Simulation summary

When a regular Ge-Ge bond near the interface of GeO2 on Ge(001) (model 2) (0.0 Å into the Ge from interface 1, total charge 0, reaction: Ge-Ge + H2O → Ge-OH + H-Ge) is calculated with r²SCAN+rVV10 (remark: one path at one site in one model; the bonds that change differ from those named; not checked against measurements), the ΔEIS vs. neutral site + H2O(g) is -0.46 eV, the ETS − E(site⁰) − E(H2O, gas) is 1.27 eV and the final-state energy, EFS, with the bare neutral site and H2O in the gas phase as the energy zero is 0.29 eV.
We ran HSE06 on a single oxygen vacancy near the interface between (100)-oriented orthorhombic HfO2 and the amorphous SiO2 beneath it (5.0 Å into the amorphous SiO2 from interface 1, total charge 0, reaction: Si-Si + H2O → Si-OH + H-Si) (remark: one path at one site in one model; may include a change elsewhere in the stack; the start differs between HSE06 and r2SCAN; not checked against measurements) and found that its ΔEIS vs. neutral site + H2O(g) is -0.22 eV.
We ran r2SCAN on an ordinary Al–O bond near the interface between the Al2O3 film and the Ge(001) surface (0.9 Å into the amorphous Al2O3 from interface 1, the upper (001) face of Ge against Al2O3, total charge 0, reaction: Al-O + H2O → Al-OH + H-O) (remark: one path at one site in one model; an end point may not be fully relaxed; the path dips below its start; not checked against measurements) and found that its ΔEIS vs. neutral site + H2O(g) is -0.38 eV.
When a regular Si-O bond near the interface of SiO2 on GaN(1-100) (1.3 Å into the amorphous SiO2 from interface 1, total charge 0, reaction: Si-O + H2O → Si-OH + H-O) is calculated with RPBE (remark: one path at one site in one model; the bonds that change differ from those named; may include a change elsewhere in the stack; not checked against measurements), the ΔEIS vs. neutral site + H2O(g) is 0.57 eV, the ETS − E(site⁰) − E(H2O, gas) is 2.71 eV and the final-state energy, EFS, with the bare neutral site and H2O in the gas phase as the energy zero is 0.71 eV.